PbSc2ZrO6 (P21/c) was studied in MACE-MPA-0 (machine-learned potential) (remark: without LO-TO splitting), where its highest optical phonon frequency at Γ equals 716 cm^-1.